HSE06+D3 gives a sheet of ScBi2SbSe6 in Cm (2 layers) (remark: doubtful) an ionization potential (IP) of 6.07 eV.
HISS gives the (110) surface of NaCdSbS3 in C2/c (8.5 Å film) an ionization potential (IP) of 5.41 eV.